First-principles data

LiMnTe2 (Pna21) / r²SCAN / net moment 1.00 μB per atom
Rb4LiYO4 (I222) / r²SCAN / net moment 0.00 μB per atom
LiMn2Rh5Sb2 (R3m) / r²SCAN / net moment 1.02 μB per atom
Ru2TaSi (Fm-3m) / GGA-PBE / net moment 0.05 μB per atom
K2WCl6 (I4/m) / r2SCAN+rVV10 / net moment 0.00 μB per atom
KCuCoS2 (Cccm) / r²SCAN / net moment 0.00 μB per atom
Hf5CuSn3 (P63/mcm) / r²SCAN / net moment 0.00 μB per atom
Na2MgGeS4 (Pc) / r²SCAN / net moment 0.00 μB per atom
PbFCl-type EuBrF / r²SCAN (remark: the magnetic order is undecided) / net moment 2.33 μB per atom
Li4GeO4 (P-43m) / r2SCANh / net moment 0.00 μB per atom
(As4S6)(AsCl3)(SCl4) (P1) / r2SCAN+D4 / net moment 0.00 μB per atom
CdTa2O6 (Cc) / r²SCAN / net moment 0.00 μB per atom